Computed values

Calculations on a Si atom (in Cl3Si; bonded to 3 Cl, and to Ge of the surface) of the adsorbed product of the step SiCl3* → SiCl2* + Cl* (earlier: Si2Cl6 dissociates at its bond to SiCl3; SiCl3 = trichlorosilyl) on bare Ge(100), with buckled dimers (p(2×2)) (coverage 0.78 per nm²) with r²SCAN+rVV10 (remark: the product may have lower forms) yield a smallest bond length d(Si–Cl) of 2.03 Å, a largest bonded Si–Cl distance of 2.07 Å, a length of the Si-Ge bond to the substrate of 2.39 Å and a height along the surface normal, measured from the adsorbate-free slab's topmost heavy atom of 1.5 Å.
With r²SCAN+rVV10, we obtain for a Si atom (in Cl2Si; bonded to 2 Cl, and to 3 O of the surface) of the adsorbed product of the step SiCl3* → SiCl2* + Cl* (earlier: Si2Cl6 dissociates at its bond to SiCl3; SiCl3 = trichlorosilyl) on bare α-Al2O3(0001) (coverage 0.73 per nm²) (remark: the product may have lower forms) a smallest bond length d(Si–Cl) of 2.17 Å, a largest bonded Si–Cl distance of 2.35 Å, a shortest Si–O bond length to the surface of 1.64 Å, a longest Si–O bond length to the surface of 1.74 Å and a height along the surface normal, measured from the adsorbate-free slab's topmost heavy atom of 0.8 Å.
Calculations on a Si atom (in Cl2Si; bonded to 2 Cl, and to 3 N of the surface) of the adsorbed product of the step SiCl3* → SiCl2* + Cl* (earlier: Si2Cl6 dissociates at its bond to SiCl3; SiCl3 = trichlorosilyl) on β-Si₃N₄ (0001) surface without adsorbates (adsorbed at a surface density of 0.67 × 10¹⁴ per cm²) with r²SCAN+rVV10 (remark: the surface is metastable, as it has a lower form; the product may have lower forms) yield a smallest bond length d(Si–Cl) of 2.00 Å, a largest bonded Si–Cl distance of 2.31 Å, a shortest Si–N bond length to the surface of 1.84 Å, a longest Si–N bond length to the surface of 1.99 Å and a height along the surface normal, measured from the adsorbate-free slab's topmost heavy atom of 0.3 Å.